CH<sub>2</sub> adsorbed on the Mo(321) surface precovered with 7.2 × 10^14 CH<sub>3</sub>/cm², 1.11 nm² cell by RPBE//rev-vdW-DF2 (remark: the same calculation in rev-vdW-DF2 missed its lab check on clean surfaces; the search may have missed a lower arrangement of the layer) → formation energy (against CH4(g) and H2(g)) 1.01 eV, change in adsorption energy from the clean surface (positive if weaker) 0.25 eV
O-vacancy defect close to the Al<sub>2</sub>O<sub>3</sub>-on-InP(001) interface (InP termination: In), 1.1 Å into the amorphous Al2O3 from interface 1, the upper cation-terminated (001) face of InP against Al2O3, at a site bonded to 2 Al + 1 In, Fermi level at the VBM of InP, against O2 molecules by HISS (remark: one site in one model; not checked against measurements) → formation energy (charge +1) 3.29 eV, formation energy (charge 0) 4.67 eV
interstitial H in the near-interface region of the Al<sub>2</sub>SiO<sub>5</sub>/GaN(0001) system, 1.8 Å into the GaN from interface 1, the Ga face, (0001), of GaN against Al2SiO5, bonded to 1 N at charge +1, bonded to 1 Ga at charge -1, Fermi level at the VBM of GaN, against H2 molecules by r2SCAN meta-GGA (remark: one site in one model; the H stays a proton, with its electrons on the stack's own atoms; not checked against measurements) → formation energy (charge 0) 1.99 eV
CH<sub>2</sub>OH on Ru(10-15) with 8.9 preadsorbed O atoms per nm², 1.35 nm² cell by r²SCAN+rVV10//rev-vdW-DF2 (remark: the same calculation in rev-vdW-DF2 missed its lab check on clean surfaces; the search may have missed a lower arrangement of the layer) → formation energy (against CH4(g), H2O(g) and H2(g)) 0.75 eV, change in adsorption energy from the clean surface (positive if weaker) 0.43 eV
atomic H adsorbed on Ir(111) precovered with 2.9 PF3 per nm², 1.03 nm² cell by r²SCAN+rVV10//rev-vdW-DF2 (remark: the same calculation in rev-vdW-DF2 missed its lab check on clean surfaces) → formation energy (against H2(g)) -0.58 eV, change in adsorption energy from the clean surface (positive if weaker) 0.04 eV
near-interface Si vacancy, HfO<sub>2</sub>/SiO<sub>2</sub> on (001) Si<sub>0.75</sub>Ge<sub>0.25</sub> strained to the Si lattice, 4.5 Å into the Si0.75Ge0.25 from interface 4, the lower (001) face of Si0.75Ge0.25 against SiO2, at a site bonded to 1 Ge + 3 Si, Fermi level at the VBM of Si0.75Ge0.25, against Si by HSE06 hybrid DFT (remark: one site in one model; includes a wider rearrangement of the stack; not converged with the cell's size; not checked against measurements) → formation energy (charge +2) 3.75 eV, formation energy (charge +1) 3.39 eV, formation energy (charge -1) 3.67 eV, formation energy (charge -2) 4.40 eV
CH<sub>3</sub>NC(CH<sub>3</sub>)NCH adsorbed on the Co/Si termination of CoSi<sub>2</sub>(110) by r²SCAN+rVV10//rev-vdW-DF2 (remark: the same calculation in rev-vdW-DF2 missed its lab check) → formation energy (against CH4(g), NH3(g) and H2(g)) 4.05 eV
oxygen vacancy near the a-HfO<sub>2</sub>/a-In<sub>2</sub>O<sub>3</sub> interface, 4.1 Å into the amorphous HfO2 from interface 1, at a site bonded to 4 Hf, Fermi level at the VBM of amorphous In2O3, against O2 molecules by HSE06 hybrid DFT (remark: one site in one model; the defect moves or rebonds away from this site; a lower structure may be missing; not checked against measurements) → formation energy (charge +2) -2.25 eV
an O vacancy near the interface of Al2O3 on As-terminated GaAs(001), 4.0 Å into the amorphous Al2O3 from interface 1, the upper As-terminated (001) face of GaAs against Al2O3, at a site bonded to 3 Al, Fermi level at the VBM of GaAs, against O2 molecules by HISS (remark: one site in one model; not converged with the cell's size; a lower structure may be missing; not checked against measurements) → formation energy (charge +2) 4.74 eV
Al(iPr-amd)(CH3) adsorbed on Al/Cu-terminated θ-CuAl2(101), iPr-amd: N,N'-diisopropylacetamidinate by r²SCAN+rVV10//rev-vdW-DF2 (remark: the same calculation in rev-vdW-DF2 missed its lab check) → formation energy (against Al(s), CH4(g), NH3(g) and H2(g)) 5.58 eV
interstitial O near the a-ZrO<sub>2</sub>/a-Al<sub>2</sub>O<sub>3</sub> interface, 0.2 Å into the amorphous Al2O3 from interface 2, bonded to 1 Al + 1 O + 2 Zr at charge 0, bonded to 2 Al + 1 Zr at charge -2, Fermi level at the VBM of amorphous ZrO2, against O2 molecules by HISS (remark: one site in one model; not checked against measurements) → formation energy (charge 0) 0.70 eV, formation energy (charge -1) 3.71 eV
V_O near the SiO<sub>2</sub>/Si(111) interface, 2.4 Å into the amorphous SiO2 from interface 1, at a site bonded to 2 Si, Fermi level at the VBM of Si, against O2 molecules by HISS (remark: one site in one model; not checked against measurements) → formation energy (charge 0) 5.75 eV
molecular O<sub>2</sub> at an interstitial site in a-In-Zn-O (In:Zn atomic ratio 1:1), at a site beside a void where it rests at charge 0 as a triplet O2 molecule, with O bonded to Zn at 2.30 Å, In at 2.46 Å, and O bonded to Zn at 2.47 Å, Fermi level at the conduction band minimum, against O2 gas by HSE06 (relaxed in HSE06) (remark: a learned potential made the glass; not checked against measurements, and a related check on crystals missed; without dispersion; one site in one model; includes a lasting rearrangement of the glass) → formation energy (charge -2) 0.45 eV
V_Ge center in the near-interface region of SiO<sub>2</sub>-on-Si<sub>0.5</sub>Ge<sub>0.5</sub>(001) with Si<sub>0.5</sub>Ge<sub>0.5</sub> strained in plane to Si, 3.3 Å into the Si0.5Ge0.5 from interface 2, at a site bonded to 2 Ge + 2 Si, Fermi level at the VBM of Si0.5Ge0.5, against Ge by HSE06 hybrid DFT (remark: one site in one model; a nearby site is lower; a lower state of another sort isn't counted; includes a wider rearrangement of the stack; its rebonding leaves an atom further out short of a bond; not checked against measurements) → formation energy (charge -2) 4.92 eV
Hf(MeCp)2N adsorbed on Hf/N-terminated HfN(100) by optB88-vdW//rev-vdW-DF2 (remark: the same calculation in rev-vdW-DF2 missed its lab check; an adsorbate's ring lies on the surface, and has nearly left its metal) → formation energy (against Hf(s), CH4(g), NH3(g) and H2(g)) 8.29 eV
interstitial O near SiO<sub>2</sub> on Si-strained Si<sub>0.75</sub>Ge<sub>0.25</sub>(001), 1.9 Å into the amorphous SiO2 from interface 1, bonded to 1 Ge + 2 Si at charge +1, bonded to 2 Si at charge -2, Fermi level at the VBM of Si0.75Ge0.25, against O2 molecules by HISS (remark: one site in one model; its depth differs with its charge; not checked against measurements) → formation energy (charge +1) -3.16 eV
C interstitial near the interface of SiO<sub>2</sub> on the (0001) and (000-1) faces of 4H-SiC, model 3, 4.8 Å into the amorphous SiO2 from interface 1, the Si face, (0001), of 4H-SiC against SiO2, bonded to 1 O + 1 Si at charge +2, bonded to 1 O + 2 Si at charge -2, Fermi level at the VBM of 4H-SiC, against graphite by HISS (remark: one site in one model; includes a wider rearrangement of the stack; the defect moves or rebonds away from this site; its depth differs with its charge; not checked against measurements) → formation energy (charge +2) 3.01 eV
nitrogen on the oxygen site near the interface of SiO<sub>2</sub> on polar-face Al<sub>0.25</sub>Ga<sub>0.75</sub>N, 1.3 Å into the amorphous SiO2 from interface 1, the metal face, (0001), of Al0.25Ga0.75N against SiO2, at a site bonded to 1 Ga + 2 Si, Fermi level at the VBM of Al0.25Ga0.75N, against N2 molecules and O2 molecules by HSE06 hybrid DFT (remark: one site in one model; not checked against measurements) → formation energy (charge +1) 4.08 eV, formation energy (charge 0) 4.31 eV, formation energy (charge -1) 5.95 eV
interstitial O in amorphous InGaZnO<sub>4</sub> (cooling rate of 270 × 10¹² K/s), at a site where it rests at charge 0 as a peroxide ion, with O bonded to Ga at 1.98 Å, Ga at 2.12 Å, and O bonded to In at 2.09 Å, In at 2.22 Å, Fermi level at the conduction band minimum, against ½O2 by HISS (remark: a learned potential made the glass; not checked against measurements, and a related check on crystals missed; one site in one model; includes a lasting rearrangement of the glass) → formation energy (charge -2) -2.59 eV
an O vacancy near the interface of HfO2/SiO2 on Si(001), 3.6 Å into the amorphous HfO2 from interface 3, the second interface of SiO2 with HfO2, at a site bonded to 3 Hf, Fermi level at the VBM of Si, against O2 molecules by HSE06 hybrid DFT (remark: one site in one model; not checked against measurements) → formation energy (charge +1) 5.79 eV, formation energy (charge 0) 6.31 eV
O-site N in amorphous Ga-Zn mixed oxide ([Ga]:[Zn] = 2:1), mean over sites, Fermi level at the conduction band minimum, against ½N2 and ½O2 by r2SCAN meta-GGA (remark: a learned potential made the glass; not checked against measurements, and a related check on crystals missed; a single hole may be bound too weakly) → formation energy (charge 0) 4.49 eV
interstitial hydrogen near the interfaces of Si<sub>3</sub>N<sub>4</sub> with the two polar faces of GaN, 2.5 Å into the GaN from interface 2, the N face, (000-1), of GaN against Si3N4, bonded to 1 N at charge +1, bonded to 2 Ga at charge -1, Fermi level at the VBM of GaN, against H2 molecules by r2SCAN meta-GGA (remark: one site in one model; not checked against measurements) → formation energy (charge +1) -1.04 eV, formation energy (charge -1) 3.86 eV
Ti on Si's site near the interface of pseudomorphic Si0.75Ge0.25 on Si(001), 2.0 Å into the Si from interface 1, at a site bonded to 4 Si, Fermi level at the VBM of Si0.75Ge0.25, against hcp Ti and Si by r2SCAN meta-GGA (remark: one site in one model; not checked against measurements) → formation energy (charge 0) 2.07 eV, formation energy (charge -1) 2.57 eV
CHC(O)CHCO_ads on rhodium (100) by rev-vdW-DF2 (remark: this method missed its lab check) → formation energy (against CH4(g), H2O(g) and H2(g)) 4.38 eV
Al(CH<sub>3</sub>)<sub>2</sub> adsorbed on the CH<sub>3</sub>CH(CH<sub>3</sub>)O-precovered Al-terminated Al<sub>3</sub>Ti(110) surface (3.6 CH<sub>3</sub>CH(CH<sub>3</sub>)O/nm²), 1.4 nm² cell by rev-vdW-DF2 (remark: this method missed its lab check on clean surfaces; the layer rearranges into a higher form than its reference, and a lower one may exist; an adsorbed state may be short-lived) → formation energy (against Al(s), CH4(g) and H2(g)) 0.63 eV, change in adsorption energy from the clean surface (positive if weaker) 0.16 eV
a-InGaZnO (In:Ga:Zn = 1:1:2) with one O atom replaced by Cl, at an O site originally bonded to In at 2.04 Å, Zn at 2.07 Å, Zn at 2.10 Å, In at 2.17 Å, Fermi level at the conduction band minimum, against ½Cl2 and ½O2 by r2SCAN meta-GGA (remark: a learned potential made the glass; not checked against measurements; one site in one model; includes a lasting rearrangement of the glass) → formation energy (charge +1) 0.20 eV
CH3NH adsorbed on Al/Cu-terminated η2-CuAl(001) (axes b < c < a) by rev-vdW-DF2 (remark: this method missed its lab check) → formation energy (against CH4(g), NH3(g) and H2(g)) -0.32 eV
SiH3SiH adsorbed on Ni/Si-terminated NiSi(010) (axes b < a < c) by r²SCAN+rVV10//rev-vdW-DF2 (remark: the same calculation in rev-vdW-DF2 missed its lab check) → formation energy (against SiH4(g) and H2(g)) -1.94 eV
zinc substituting for hafnium near the interface of amorphous HfO<sub>2</sub> on amorphous In<sub>3</sub>GaZn<sub>2</sub>O<sub>8</sub>, 0.1 Å into the amorphous In3GaZn2O8 from interface 1, at a site bonded to 6 O, Fermi level at the VBM of amorphous In3GaZn2O8, against hcp Zn and hcp Hf by HSE06 hybrid DFT (remark: one site in one model; a hybrid's energy for a metal is a doubtful reference; not checked against measurements) → formation energy (charge 0) 8.32 eV, formation energy (charge -1) 10.15 eV, formation energy (charge -2) 11.20 eV
CH<sub>2</sub>NCH on Si-terminated IrSi(011) (cell axes b < a < c) pre-covered with 7.6 Si/nm², 1.57 nm² cell by rev-vdW-DF2 (remark: this method missed its lab check on clean surfaces) → formation energy (against CH4(g), NH3(g) and H2(g)) 1.50 eV, change in adsorption energy from the clean surface (positive if weaker) -1.05 eV
interstitial O near the interface of Al2O3 on 4H-SiC(0001), 0.4 Å into the amorphous Al2O3 from interface 2, the C face, (000-1), of 4H-SiC against Al2O3, bonded to 1 C + 2 Si at charge +2, bonded to 1 Al + 1 C at charge -2, Fermi level at the VBM of 4H-SiC, against O2 molecules by HSE06 hybrid DFT (remark: one site in one model; not checked against measurements) → formation energy (charge +1) -1.65 eV, formation energy (charge 0) -2.08 eV
near-interfacial V_Si center in a Si<sub>2</sub>N<sub>2</sub>O-on-Si(001) stack, 0.9 Å into the Si from interface 2, at a site bonded to 1 N + 1 O + 2 Si, Fermi level at the VBM of Si, against Si by r2SCAN meta-GGA (remark: one site in one model; the carrier is trapped on other atoms nearby; not checked against measurements) → formation energy (charge -1) 3.08 eV